Q: What does r2SCAN give for MnPdNi<sub>2</sub> (P4/mmm, no. 123)?
A: The density of states N(E) averaged over approximately E<sub>F</sub> ± 0.2 eV is 0.524 states/eV per atom, the avg. Fermi velocity v<sub>F</sub> is 4.769 10⁵ m/s, the degree of spin polarisation around E<sub>F</sub> is -40.56 % and the maximum local spin moment is 3.869 Bohr magnetons.

Q: What does HSE12 give for SrAuCuGe<sub>2</sub> (I-4m2, no. 119) (+2.25% biaxial (001) strain at constant perpendicular cell length)?
A: The density of states N(E) averaged over approximately E<sub>F</sub> ± 0.2 eV is 0.269 states/eV per atom, the strain energy is 9.997 meV/atom and the average in-plane stress (tensile positive) is 3.335 GPa.

Q: What does r2SCAN give for SrAgLiSi<sub>2</sub> (I-4m2, no. 119)?
A: The density of states N(E) averaged over approximately E<sub>F</sub> ± 0.2 eV is 0.328 states/eV per atom, the ħω_p (directional average) is 4.672 eV, the bare in-plane plasma frequency ω<sub>p</sub>,ab is 4.364 eV, the intraband plasma energy for polarisation parallel to the c axis is 5.233 eV, the direction-averaged ρλ is 16.15 10⁻¹⁶ Ω m² and the ρλ perpendicular to the c-axis is 18.15 10⁻¹⁶ Ω m².

Task: estimate the vdW-DF-cx result for CsVS<sub>2</sub> (C2/c, no. 15) (lattice fixed to that of CsVSe<sub>2</sub>).
Answer: density of states N(E) averaged over approximately E<sub>F</sub> ± 0.2 eV 0.672 states/eV per atom, degree of spin polarisation around E<sub>F</sub> -65.96 % and maximum local spin moment 0.608 Bohr magnetons

Q: What does r²SCAN+rVV10 give for FeCdSn2SbAs3 (Cm) (remark: not the ground state)?
A: The density of states N(E) averaged over approximately E<sub>F</sub> ± 0.2 eV is 0.115 states/eV per atom, the degree of spin polarisation around E<sub>F</sub> is 8.38 % and the maximum local spin moment is 3.259 Bohr magnetons.

Q: What does HISS give for MoPtAl2 (P4/mmm)?
A: The density of states N(E) averaged over approximately E<sub>F</sub> ± 0.2 eV is 0.168 states/eV per atom, the avg. Fermi velocity v<sub>F</sub> is 6.475 10⁵ m/s, the ν<sub>VRH</sub> is 0.300, the v<sub>L</sub> (polycrystal) is 5.801 km s⁻¹, the transverse sound velocity v<sub>t</sub> of the polycrystalline aggregate is 3.102 km s⁻¹ and the Debye temperature from elastic constants is 423.2 K.

Q: What does rVV10 give for KSeS7 (Cm)?
A: The density of states N(E) averaged over approximately E<sub>F</sub> ± 0.2 eV is 0.328 states/eV per atom.

Q: What does optB88-vdW give for AgLaCu (P4/nmm, no. 129)?
A: The density of states N(E) averaged over approximately E<sub>F</sub> ± 0.2 eV is 0.889 states/eV per atom.